Calculated properties

NaMg2InSe3S (Cm) was studied in r2SCAN meta-GGA, where its volume equals 27.3 Å³/atom.
Within PET-MAD-S 1.6 (machine-learned potential), SnSi$_{2}$ (I4$_{1}$/amd) (+1.6% biaxial strain in the (110) plane, other dimensions held) is found to have a ΔE vs. the undeformed cell of 5.802 meV/atom and an average in-plane stress (tensile positive) of 2.277 GPa.
CaLaRu$_{2}$Sn$_{2}$ (P4mm) (+4.5% biaxial strain in the (001) plane, other dimensions held) was studied in HSE12s (remark: without LO-TO splitting), where its top zone-centre optical mode equals 190 cm-1.
Within DFT (PBEsol), NbPdGe (I4mm) is found to have a θ$_{D}$ from elastic constants of 290.8 K.
Within MACE-MPA-0 (machine-learned potential), LaIr$_{2}$ (Fd$\bar{3}$m) (on the lattice of NdIr2) (remark: without LO-TO splitting) is found to have a top zone-centre optical mode of 199 cm-1.
Within r2SCAN meta-GGA, TiIr5 (Cmmm) is found to have a volume of 14.3 Å³/atom.
SnPb$_{5}$Te$_{6}$ (P$\bar{3}$1m) was studied in GFN1-xTB (tight binding) (remark: without LO-TO splitting), where its top zone-centre optical mode equals 168 cm-1.
Within DFT (PBEsol), Ta$_{3}$Mo (Fm$\bar{3}$m) is found to have a λ$_{e}$-ph of 0.621 and an electronic mean free path ℓ at 300 K of 5.709 nm.
Within PET-OMat-S+D3(BJ) (machine-learned potential), Bi2O2BrI (P4mm) (remark: without LO-TO splitting) is found to have a top zone-centre optical mode of 453 cm-1.
ScAlO3 (Pmn21) was studied in HLE17 (remark: doubtful), where its hole eff. mass (directional harmonic avg.) equals 3.327 m₀.
Within r²SCAN+rVV10, GePb$_{3}$C$_{3}$Sn (Pmm2) is found to have a lowest q = 0 optical phonon frequency ν$_{opt}$ (minus sign if imaginary) of 40.28 cm-1.
Ba2ZnCuP2 (P-6m2) was studied in DFT (PBEsol), where its S-wave velocity of the polycrystalline material equals 2.672 km s⁻¹ and its θ$_{D}$ from elastic constants equals 309.7 K.
Within DFT-LDA, MnGa (Pm$\bar{3}$m) is found to have a volume of 11.9 Å³/atom.
Within M06, Mg3BN3 (P4/mmm) (+1.2% uniaxial strain along [110]) is found to have a calculated min. direct gap of 2.557 eV.
Within r2SCAN meta-GGA, SnSi4 (C2/m) is found to have a cell parameter a of 13.28 Å, a lattice parameter b of 3.996 Å, a lattice parameter c of 9.801 Å, a mass density of 3.381 g/cm³, an average nearest-neighbor distance of 2.395 Å and a β angle of the conventional unit cell of 119.2 °.
Within HISS, Ag2TiInO4 (C2/m) (on the lattice of Ag2CrInO4) (remark: doubtful) is found to have a calculated bandgap energy of 1.75 eV.